DFT results

| Crystal | System | Theory | Remark | Infrared intensity I_⊥ (per cell, field perpendicular to the surface plane) [km/mol] |
|---|---|---|---|---|
| Si(100)-(2×1), with one H on each dimer atom | band of the antisymmetric C-H stretch of CH3 bonded to Si (6 modes per cell) at the reacting site after the step Si-H* + SiMe3Cl → Si-SiMe3* + HCl, 1.2 nm² cell | r2SCAN+rVV10 | not checked against measurements; this method's intensities are noisy on Si and Ge, and weak ones by twofold or more; the product may have lower forms | 13 |
| NH2-functionalized (101) face of α-cristobalite SiO2 (4.9 groups/nm²) | band of the Hf-N stretch of N bonded to two C and Hf (mixed with the rock of CH3 bonded to C; rock of CH3 bonded to N; 2 modes per cell) at the reacting site after the step N-H* + Hf(NEtMe)4 → N-Hf(NEtMe)3* + HNEtMe, 1.6 nm² surface cell | PBEsol | not checked against measurements; one of several forms of this termination; the product may have lower forms | 6.3 |